Q: What does RPBE//rev-vdW-DF2 give for the reaction RuH(PF2)(PF3)2* → Ru(PF2)(PF3)2* + H* on Ru(0001) (remark: this method puts whole depositions too far uphill)?
A: The reaction energy relative to isolated adsorbed species, without coadsorbate interactions is 0.06 eV.

Task: estimate the rev-vdW-DF2 result for the reaction Rh(chd)* → Rh* + chd* on Rh(211) (chd: 1,3-cyclohexadiene) (remark: this method puts whole depositions too far uphill).
Answer: reaction energy relative to isolated adsorbed species, without coadsorbate interactions -0.05 eV

Q: What does ωB97M-V//r²SCAN+rVV10 give for the reaction O-H* + PH3 → O-PH2* + H2 on methylated a-SiO₂ slab modeling SiOCH, bearing 2.8 Si-CH₃ groups and 1.4 OH groups per nm² (1.45 nm² surface unit cell) (remark: not checked against measurements; one patch of a glass that a learned potential made; the slab may have a lower form)?
A: The reaction energy with the products still adsorbed, referenced to the separated reactants is 0.09 eV, the E(separated products) − E(separated reactants) is 0.14 eV and the product desorption energy is 0.05 eV.

Task: estimate the r²SCAN+rVV10//rev-vdW-DF2 result for Mo((CH₃)₃CN)Cl₂(ads) → MoCl₂(ads) + (CH₃)₃CN(ads) on Mo(110) (remark: this method puts whole depositions too far uphill; a bond is so stretched that an adsorbate may be little more than its pieces).
Answer: reaction energy relative to isolated adsorbed species, without coadsorbate interactions -0.78 eV